BaYAgTe3 [Cmcm] was studied in r2SCAN and r2SCAN+rVV10, where its electronic permittivity equals 7.88, its ionic permittivity equals 7.61, its refractive index equals 2.81, its birefringence equals 0.151, its reflectance below the gap equals 0.225 and its electronic polarisability equals 32.0 Å³ per formula unit.